r2SCAN+rVV10 run on densified SiO2 glass, one H2 molecule, lowest-energy solute site in one amorphous cell, centred 3 Å from the nearest atom of the solute-free host, minimum solute–host separation r(H–O) = 2.84 Å (remark: not checked against measurements; the glass is a bond-switching model) finished: solution energy (from the free gas, negative if bound) = -0.14 eV, zero-point correction to the solution energy = 0.07 eV